{"compound": "triclinic La1 Mo2 N6 Y1", "space_group": "P1", "method": "r2SCAN", "density [g/cm³]": 4.99, "energy above competing phases [meV/atom]": 52, "cohesive energy [eV/atom]": 5.86}
{"compound": "orthorhombic Bi2 O7 W1", "space_group": "Pca2_1", "method": "r2SCAN+rVV10", "density [g/cm³]": 8.36, "energy above competing phases [meV/atom]": 50, "cohesive energy [eV/atom]": 5.01}
{"compound": "CoMoF7", "space_group": "P1", "method": "r2SCAN+U+rVV10", "density [g/cm³]": 4.15, "energy above competing phases [meV/atom]": 14}
{"compound": "HfHO", "space_group": "P-4m2", "method": "r2SCAN+rVV10", "density [g/cm³]": 11.04, "energy above competing phases [meV/atom]": 66, "cohesive energy [eV/atom]": 6.10, "states at Fermi level [per eV per atom]": 0.14}
{"compound": "Al6Ge", "space_group": "C222", "method": "r2SCAN", "density [g/cm³]": 3.26, "energy above competing phases [meV/atom]": 28, "cohesive energy [eV/atom]": 3.60, "states at Fermi level [per eV per atom]": 0.33}
{"compound": "orthorhombic silicon(IV) fluoride", "space_group": "Pbcn", "method": "r2SCAN", "density [g/cm³]": 2.43, "energy above competing phases [meV/atom]": -3338, "cohesive energy [eV/atom]": 5.01, "observed": "SiF4 (cubic, I-43m): density = 2.12 g/cm³"}
{"compound": "HfTiSe3", "space_group": "P21/m", "method": "r2SCAN+rVV10", "density [g/cm³]": 7.07, "energy above competing phases [meV/atom]": 29, "cohesive energy [eV/atom]": 5.37, "states at Fermi level [per eV per atom]": 0.12}
{"compound": "tetragonal O1 Sn1 Sr1", "space_group": "P4/nmm", "method": "r2SCAN", "density [g/cm³]": 5.82, "energy above competing phases [meV/atom]": 175, "cohesive energy [eV/atom]": 4.44, "states at Fermi level [per eV per atom]": 0.25}
{"compound": "monoclinic Nb3 P4", "space_group": "C2/m", "method": "r2SCAN+rVV10", "density [g/cm³]": 5.36, "energy above competing phases [meV/atom]": 284, "cohesive energy [eV/atom]": 5.63, "states at Fermi level [per eV per atom]": 0.57}
{"compound": "LaFeSnO5", "space_group": "C2/m", "method": "r2SCAN+U+rVV10", "density [g/cm³]": 6.25, "energy above competing phases [meV/atom]": 54}
{"compound": "MgTaSbO6", "space_group": "Pmn21", "method": "r2SCAN+rVV10", "density [g/cm³]": 6.95, "energy above competing phases [meV/atom]": 2, "cohesive energy [eV/atom]": 5.94}
{"compound": "monoclinic Mg1 Na1 O6 Sc1 W1", "space_group": "P2_1", "method": "r2SCAN", "density [g/cm³]": 5.73, "energy above competing phases [meV/atom]": 21, "cohesive energy [eV/atom]": 6.04}
{"compound": "monoclinic Ca1 Sb1 Si2", "space_group": "P2_1", "method": "r2SCAN", "density [g/cm³]": 3.52, "energy above competing phases [meV/atom]": 296, "cohesive energy [eV/atom]": 3.74, "states at Fermi level [per eV per atom]": 0.03}
{"compound": "trigonal Fe1 Ge3 Mn3", "space_group": "P-31m", "method": "r2SCAN", "density [g/cm³]": 7.05, "energy above competing phases [meV/atom]": 110, "cohesive energy [eV/atom]": 3.76, "states at Fermi level [per eV per atom]": 0.50}
{"compound": "tetragonal N11 Pb1 Ti11", "space_group": "P4/nmm", "method": "r2SCAN", "density [g/cm³]": 5.89, "energy above competing phases [meV/atom]": 64, "cohesive energy [eV/atom]": 6.45, "states at Fermi level [per eV per atom]": 0.40}
{"compound": "hexagonal As2 Ba1 Sn2", "space_group": "P6_3/mmc", "method": "r2SCAN+rVV10", "density [g/cm³]": 6.00, "energy above competing phases [meV/atom]": 16, "cohesive energy [eV/atom]": 3.70, "states at Fermi level [per eV per atom]": 0.02}